DFT results

With evGW@r2SCAN, we obtain for stannite Cu2CdSiTe4 (space group I-42m) a theoretical energy gap of 1.2 eV.
When unstrained V3N (phase not stated) is measured, the band gap is 0 eV (metallic, no gap). Calculations on V3N (space group P6_322) (at the lattice parameters of Co3N) with r2SCAN yield a theoretical energy gap of 0.0 eV.
Calculations on ordered Sr0.5Ca0.5LiP (space group P-3m1) with HSE06 yield a theoretical energy gap of 1.9 eV.
With HSE06, we obtain for Y3TaO7 (space group C222_1) a theoretical energy gap of 5.2 eV.
Calculations on Ca2SbH (space group P4/nmm) with TASK yield a theoretical energy gap of 1.5 eV.
Calculations on Sr3NF3 (space group P2_1/m) (at the lattice parameters of Ba3NF3) with HSE06 yield a theoretical energy gap of 2.4 eV.
Calculations on Sr2ZnGa3 (space group Cm) with HSE06 yield a theoretical energy gap of 0.0 eV.
With HISS, we obtain for AgAl3 (space group Pmmm) a theoretical energy gap of 0.0 eV.
Calculations on Li2InBS4 (space group I-4) with DD-r2SCANH yield a theoretical energy gap of 4.8 eV.
With LDA, we obtain for InGa3NP2As (space group Pmm2) a theoretical energy gap of 0.0 eV.
With HSE06, we obtain for Ca4Ag3AuAs4 (space group Imm2) a theoretical energy gap of 0.0 eV.
With WC, we obtain for Sn8PbSi (space group I-4) a theoretical energy gap of 0.0 eV.
With HSE06, we obtain for cubic Sr2Si a theoretical energy gap of 0.8 eV.
Calculations on Cd3Zn3S2Te4 (space group Cm) with HSE06 yield a theoretical energy gap of 1.0 eV.
Calculations on B4N2PAs (space group P3m1) (+2.25% [11-20]/[0001] shear strain) with HSE06 (remark: doubtful) yield a theoretical energy gap of 0.4 eV.
Calculations on K2RbErI6 (space group R3) with HSE06 yield a theoretical energy gap of 3.5 eV.